## TiMoS2Te2 [P-6m2]
HLE17 results
net spin moment: 0.0 μB/atom

## tetragonal AgCo₂Y [P4/mmm, no. 123], on the lattice of ScCo2Ag
r2SCAN+SOC results
net spin moment: 0.4 μB/atom

## trigonal Zn₂CdCu₃O₆ [P3m1, no. 156]
DFT (PBEsol) results
remark: doubtful
net spin moment: 0.1 μB/atom

## tetragonal ErTeF [P4/nmm, no. 129]
SOGGA results
net spin moment: 0.9 μB/atom

## trigonal TiCrAs₂ [P-3m1, no. 164]
r2SCAN meta-GGA results
net spin moment: 0.0 μB/atom

## orthorhombic VK₂Cl₃F [Immm, no. 71]
PBEsol+SOC results
remark: not the ground state
net spin moment: 0.4 μB/atom

## orthorhombic NiMg₂O₃ [Immm, no. 71], -0.5% uniaxial strain along [100]
r2SCAN meta-GGA results
net spin moment: 0.0 μB/atom

## rhombohedral MoVF₆ [R-3, no. 148], +2.25% uniaxial strain along [11-20]
PBEsol+SOC results
net spin moment: 0.6 μB/atom

## MgMoCl6 [R-3]
TM results
net spin moment: 0.2 μB/atom

## rhombohedral CrRbS₂ [R3m, no. 160], +2% biaxial strain in the (10-10) plane
PBEsol0 results
net spin moment: 0.8 μB/atom

## hexagonal Ti₂Ta₃CN₄ [P-6m2, no. 187], on the lattice of Ta3V2CN4
r2SCAN meta-GGA results
net spin moment: 0.1 μB/atom

## tetragonal CrV₅ [P4/mmm, no. 123], on the lattice of Ta5Cr
DFT-LDA results
remark: doubtful
net spin moment: 0.3 μB/atom